Computed values

1. UIr2 [Fd-3m]: r²SCAN (remark: doubtful) formation enthalpy -0.7 eV atom⁻¹
2. MgAg2TeSe4 [Imma, No. 74], +1% biaxial strain in the (010) plane, other dimensions held: GGA-PBEsol E_strained − E_unstrained 1.939 meV/atom, ⟨σ_∥⟩ (tension positive) 1.453 GPa
3. La2Cu2PbSn [P-6m2, No. 187], +1.6% biaxial strain in the (0001) plane, other dimensions held: PET-OMAD-S (machine-learned potential) E_strained − E_unstrained 6.743 meV/atom, ⟨σ_∥⟩ (tension positive) 2.731 GPa
4. Cs6BiSbS6 [R3m, No. 160]: PET-OMAD-S (machine-learned potential) arithmetic mean of the Voigt and Reuss shear moduli 3.92 GPa, Hill Young's modulus E_H 10.42 GPa, C11 14.45 GPa, C12 2.87 GPa, C13 14.07 GPa, C33 33.11 GPa
5. Nb2TaAl [P4/mmm, No. 123]: WC calculated band gap 0.0 eV
6. As2O3 [R3m], -2% uniaxial strain along [1-100]: SCAN+rVV10 calculated minimum direct band gap 3.466 eV [measured: unstrained As2O3 (monoclinic, P21/c): band gap = 4.0 eV]
7. HfTiNi2Si2 [Amm2], +1.5% biaxial strain in the (001) plane: LDA electronic density of states near the Fermi level (within about 0.2 eV) 0.620 states/eV per atom
8. Sc3In2Al2N7 [R3m, No. 160]: vdW-DF2 calculated minimum direct band gap 1.546 eV
9. Ba3CaHf2O8 [P-3m1, No. 164]: r²SCAN formation enthalpy -3.4 eV atom⁻¹
10. germane (GeH4) [C2/c, No. 15], at 2 GPa: rev-vdW-DF2 m_e* 0.50 m_e
11. HfS2Br2 [C2/m, No. 12], +1.5% biaxial strain in the (001) plane: rev-vdW-DF2 calculated band gap 1.6 eV
12. CsHgInF6 [P312, No. 149]: r²SCAN mean atomic volume 21 Å3/atom
13. HgMoIr2 [P4/mmm, No. 123]: LDA electronic density of states near the Fermi level (within about 0.2 eV) 0.561 states/eV per atom, mean magnitude of the group velocity on the Fermi surface 6.071 10⁵ m/s
14. ordered Ta0.5Nb2.5Ir [P-4m2, No. 115]: SevenNet-l3i5 (machine-learned potential) (remark: without LO-TO splitting) highest phonon wavenumber at q = 0 (without LO–TO splitting) 271 1/cm
15. Cd5OTe4 [I-4m2, No. 119]: MACE-MPA-0 (machine-learned potential) bulk elastic modulus 40 GPa
16. In2AlPAs2 [P3m1, No. 156], at 6 GPa: MS1 m_e* 0.09 m_e